Computed values

A Ga atom (in CH3Ga; bonded to C, and to 4 O of the surface) of the adsorbed product of the step O-H* + O-GaMe2* → (O)2GaMe* + CH4 (earlier: GaMe3 binds at O-H and loses Me as CH4) on OH-terminated β-Ga2O3(010) with 5.8 terminal and 5.8 bridging hydroxyls per nm² (adsorption density 0.73 nm⁻²) was studied in r2SCAN ΔSCF on r2SCAN+rVV10 geometries (remark: its lab check passed, but had no case like this; the product may have lower forms), where its Ga 2p3/2 core-level shift with respect to the substrate line equals -0.34 eV, its initial-state contribution to the Ga 2p3/2 core-level shift relative to the substrate peak equals -0.41 eV and its Ga 2p3/2 core-level shift from the substrate line (final-state part only) equals 0.07 eV.